V4Zn2N (Fd-3m, no. 227) was studied in r²SCAN, where its enthalpy of formation equals -0.38 eV per atom.
CrRuSbO7 (C2) was studied in r2SCAN+U+rVV10, where its enthalpy of formation equals -1.51 eV per atom.
Ba2HfNbTe6 (P4/mmm) was studied in r²SCAN, where its crystal density equals 6.25 g cm⁻³, its energy relative to competing phases equals 249 meV atom⁻¹, its cohesive energy E_c equals 4.11 eV per atom and its Fermi-level density of states equals 0.46 per eV per atom.
Within an optimally tuned hybrid, β-cristobalite SiO2 (I-42d, no. 122) is found to have a computed band gap of 10.27 eV. Measurements on SiO2 (phase not stated) find a band gap of 9.0 eV (indirect).
Ag2FeO4 (Fddd, no. 70) was studied in r²SCAN, where its highest magnetic moment on any atom equals 1.22 Bohr magnetons, its saturation magnetization equals 0.00 T and its energy of the lowest non-ferromagnetic order relative to the ferromagnetic state equals -25 meV per magnetic atom.
Within GGA-PBEsol, VSi4C5 (I-4, no. 82) is found to have a B_0 of 209 GPa.
Ag2SiO3 (P212121, no. 19) was studied in HSE, where its computed band gap equals 2.03 eV.
Within r²SCAN, ordered Sc0.4Ga0.6N (P63mc, no. 186) is found to have an enthalpy of formation of -1.14 eV per atom.
RhVS4 (P2/m, no. 10) was studied in r2SCAN+rVV10 (remark: the magnetic order is undecided), where its highest magnetic moment on any atom equals 1.25 Bohr magnetons, its saturation magnetization equals 0.12 T, its unsigned degree of spin polarisation at E_F equals 77 % and its energy of the lowest non-ferromagnetic order relative to the ferromagnetic state equals 0.0 meV per magnetic atom.
Within r2SCAN with spin-orbit coupling in second variation, Fe2OsAl (P4/nmm, no. 129) is found to have an orbital moment m_L of the most magnetic atom calculated with r²SCAN of 0.078 Bohr magnetons.
Ti3Ta2Fe10Sn5 (I4/mmm) was studied in r²SCAN, where its crystal density equals 9.48 g cm⁻³, its energy relative to competing phases equals 57 meV atom⁻¹, its cohesive energy E_c equals 4.73 eV per atom and its Fermi-level density of states equals 0.49 per eV per atom.
Pr2Cd3Sb4 (P63mc, no. 186) was studied in r2SCAN+rVV10, where its cell volume per atom equals 31.1 Å³ per atom.
Within r2SCAN+rVV10, BiPa2S6 (P-1, no. 2) is found to have a net magnetic moment μ of 0.00 μB/atom.
Within r2SCAN+U, LiCuMgCrO4 (Cm, no. 8) is found to have a modulus of elasticity in shear of 86 GPa and a Young's modulus of elasticity of 218 GPa.
Within r²SCAN, BaLa5Ir3 (C2/m, no. 12) is found to have a crystal density of 7.33 g cm⁻³, an energy relative to competing phases of 9 meV atom⁻¹, a cohesive energy E_c of 5.42 eV per atom and a Fermi-level density of states of 0.59 per eV per atom.
Within AFQMC on cohesion (against r2SCAN+rVV10), LiSnBr3 (R3c, no. 161) is found to have an AFQMC correction to the cohesive energy of 0.02 eV per atom.